DFT results

Crystal & System & Functional & Remark & Result \\
\hline
amorphous HfO$_{2}$ with 6.7 OH/nm² & reaction Ge2H6 → GeH3* + GeH3*, 1.19 nm² supercell, gas pressure 10 Pa & transition-state theory on optB88-vdW//r2SCAN+rVV10 & r2SCAN+rVV10 missed its lab check on sticking probabilities; a lower path may exist; one patch of a glass that a learned potential made; the product can fall back, so it assumes a further step that takes 1 s; with estimated vibrations & lg(r$_{net}$ / s⁻¹) per site, competing pathways excluded, T = 150 °C -13.2; lg(r$_{net}$ / s⁻¹) per site, competing pathways excluded, T = 250 °C -13.2; lg(r$_{net}$ / s⁻¹) per site, competing pathways excluded, T = 350 °C -13.2; lg(r$_{net}$ / s⁻¹) per site, competing pathways excluded, T = 450 °C -13.2 \\
amorphous SiO$_{2}$ with 4.1 OH/nm² & reaction O-[C3H9Si]* + GaCl3 → O-GaCl2* + [C3H9Si]Cl at a full inhibitor layer of (dimethylamino)trimethylsilane (bound by SiMe3(NMe2) + H* → SiC3H9* + C2H7N; 2.8 per nm²), 1.45 nm² supercell, gas pressure 10 Pa & transition-state theory on HSE06-D3(BJ)//r2SCAN+rVV10 & not checked against measurements; one patch of a glass that a learned potential made; the slab has a lower form; with estimated vibrations & lg(r$_{net}$ / s⁻¹) per site, competing pathways excluded, T = 150 °C -12.0; lg(r$_{net}$ / s⁻¹) per site, competing pathways excluded, T = 250 °C -9.9; lg(r$_{net}$ / s⁻¹) per site, competing pathways excluded, T = 350 °C -8.5 \\
clean (110) surface of molybdenum & reaction CH3O3S* + H2 → MeSO3H + H* at a full inhibitor layer of methanesulfonic acid (bound by MeSO3H → CH3SO3* + ½ H2; 5.9 per nm²), 1.54 nm² supercell, gas pressure 10 Pa & transition-state theory on r2SCAN+rVV10 & this method missed its lab check on layers' densities and losses; a higher saddle may lie on the way; an unconfirmed saddle; the loss may only thin the layer; with estimated vibrations & lg(r$_{net}$ / s⁻¹) per site, competing pathways excluded, T = 150 °C -9.7; lg(r$_{net}$ / s⁻¹) per site, competing pathways excluded, T = 250 °C -6.3; lg(r$_{net}$ / s⁻¹) per site, competing pathways excluded, T = 350 °C -4.1; lg(r$_{net}$ / s⁻¹) per site, competing pathways excluded, T = 450 °C -2.6 \\
clean (110) surface of tungsten & reaction [C6H6N]* + WF6 → F* + [C6H6N]WF5* at a full inhibitor layer of aniline (bound by aniline → C6H6N* + ½ H2; 2.7 per nm²), 1.48 nm² supercell, gas pressure 10 Pa & transition-state theory on rev-vdW-DF2//r2SCAN+rVV10 & not checked against measurements; from a constrained structure, not a true saddle; the adsorbed precursor is ionized, so this holds only at about one per cell; the product can fall back, so it assumes a further step that takes 1 s; with estimated vibrations & lg(r$_{net}$ / s⁻¹) per site, competing pathways excluded, T = 250 °C -6.8; lg(r$_{net}$ / s⁻¹) per site, competing pathways excluded, T = 400 °C -8.1; lg(r$_{net}$ / s⁻¹) per site, competing pathways excluded, T = 550 °C -9.0 \\
clean (100) surface of TiN & reaction [C7H6O]* + Ru(tmm)(CO)3 → [C7H6O]Ru(tmm)(CO)2* + CO (Ru(tmm)(CO)3 = tricarbonyl(trimethylenemethane)ruthenium) at a full inhibitor layer of benzaldehyde (bound by benzaldehyde → benzaldehyde*; 2.2 per nm²), less one molecule per cell,, 1.78 nm² supercell, gas pressure 10 Pa & transition-state theory on optB88-vdW//r2SCAN+rVV10 & not checked against measurements; from a constrained structure, not a true saddle; the separated products may be too high; with estimated vibrations & lg(r$_{net}$ / s⁻¹) per site, competing pathways excluded, T = 150 °C -7.2; lg(r$_{net}$ / s⁻¹) per site, competing pathways excluded, T = 250 °C -6.3; lg(r$_{net}$ / s⁻¹) per site, competing pathways excluded, T = 350 °C -5.6 \\
bare Ru(0001) & reaction Ru(tmm)(CO)3 → Ru(tmm)(CO)2* + CO* (Ru(tmm)(CO)3 = tricarbonyl(trimethylenemethane)ruthenium) at a full inhibitor layer of (tert-butyl)(dimethylamino)dimethylsilane (bound by SiMe2(tBu)(NMe2) → SiC8H20N* + ½ H2; 1.9 per nm²), 1.57 nm² cell, gas at 10 Pa & transition-state theory on optB88-vdW//r2SCAN+rVV10 & not checked against measurements; from a constrained structure, not a true saddle; the inhibitors move aside, over an unknown barrier; the rate leaves out the wait in a deeper state, so may be far too fast; the top may be a constrained point on the way into the layer; with estimated vibrations & lg(r$_{net}$ / s⁻¹) per site, competing pathways excluded, T = 150 °C -9.8; lg(r$_{net}$ / s⁻¹) per site, competing pathways excluded, T = 250 °C -8.2; lg(r$_{net}$ / s⁻¹) per site, competing pathways excluded, T = 350 °C -7.1 \\
clean (111) surface of copper & reaction [C8H17S]* + Ru(tmm)(CO)3 → [C8H17S]Ru(tmm)(CO)2* + CO (Ru(tmm)(CO)3 = tricarbonyl(trimethylenemethane)ruthenium) at a full inhibitor layer of 1-octanethiol (bound by OctSH → C8H17S* + ½ H2; 6.1 per nm²), 1.48 nm² supercell, gas pressure 10 Pa & transition-state theory on rev-vdW-DF2//r2SCAN+rVV10 & not checked against measurements; from a constrained structure, not a true saddle; the final products' energy is unknown; with estimated vibrations & lg(r$_{net}$ / s⁻¹) per site, competing pathways excluded, T = 150 °C -111.4; lg(r$_{net}$ / s⁻¹) per site, competing pathways excluded, T = 250 °C -90.3; lg(r$_{net}$ / s⁻¹) per site, competing pathways excluded, T = 350 °C -76.0 \\
a-Si$_{3}$N$_{4}$ with 4.3 NH$_{2}$/nm² and 4.3 NH/nm² & reaction [C8H17O3P]H* + HfCp(NMe2)3 → [C8H17O3P]Hf(C5H5)(NMe2)2* + HNMe2 (HfCp(NMe2)3 = (cyclopentadienyl)tris(dimethylamido)hafnium) at a full inhibitor layer of octylphosphonic acid (bound by OctPO3H2 + NH2* → PC8H18O3* + NH3; 4.3 per nm²), 1.16 nm² supercell, gas pressure 10 Pa & transition-state theory on ωB97M-V//r2SCAN+rVV10 & not checked against measurements; from a constrained structure, not a true saddle; its edge-sharing tetrahedra may be unusually reactive; one patch of a glass that a learned potential made; the final products' energy is unknown; the slab has a lower form; with estimated vibrations & lg(r$_{net}$ / s⁻¹) per site, competing pathways excluded, T = 150 °C -57.0; lg(r$_{net}$ / s⁻¹) per site, competing pathways excluded, T = 250 °C -47.0; lg(r$_{net}$ / s⁻¹) per site, competing pathways excluded, T = 350 °C -40.1 \\
clean (111) surface of platinum & reaction MoO2Cl2 → MoO2Cl* + Cl* at a full inhibitor layer of acetic acid (bound by AcOH → C2H3O2* + ½ H2; 7.2 per nm²), 1.67 nm² supercell, gas pressure 10 Pa & transition-state theory on r2SCAN+rVV10 & not checked against measurements; an inhibitor lifts off the surface, over an unknown barrier; from a constrained structure, not a true saddle; includes a rearrangement of the surface; the inhibitors move aside, over an unknown barrier; the product can fall back, so it assumes a further step that takes 1 s; the top may be a constrained point on the way into the layer; with estimated vibrations & lg(r$_{net}$ / s⁻¹) per site, competing pathways excluded, T = 250 °C -7.3; lg(r$_{net}$ / s⁻¹) per site, competing pathways excluded, T = 400 °C -8.6; lg(r$_{net}$ / s⁻¹) per site, competing pathways excluded, T = 550 °C -9.3 \\
amorphous WO$_{3}$ surface bearing 4.1 OH groups per square nanometer, a model of the native oxide on W metal & reaction [C4H9O3P]H* + MoO2Cl2 → [C4H9O3P]MoO2Cl* + HCl at a full inhibitor layer of butylphosphonic acid (bound by BuPO3H2 + OH* → PC4H10O3* + H2O; 1.4 per nm²), less one molecule per cell,, 1.46 nm² supercell, gas pressure 10 Pa & transition-state theory on rev-vdW-DF2//r2SCAN+rVV10 & not checked against measurements; a chelated product may be lower; a lower path may exist; from a constrained structure, not a true saddle; one patch of a glass that a learned potential made; the products lie above the transition state; the separated products may be too high; with estimated vibrations & lg(r$_{net}$ / s⁻¹) per site, competing pathways excluded, T = 250 °C -1.8; lg(r$_{net}$ / s⁻¹) per site, competing pathways excluded, T = 400 °C -1.0; lg(r$_{net}$ / s⁻¹) per site, competing pathways excluded, T = 550 °C -0.8 \\